We ran rev-vdW-DF2 on AlMe3 adsorbed on bare Re(0001) (coverage 0.95 per nm², intact) (remark: the same calculation in r2SCAN+rVV10 missed its lab check; counts from the monomer, though the vapour can be largely dimers) and found that its adsorption energy (negative if bound) is -1.80 eV.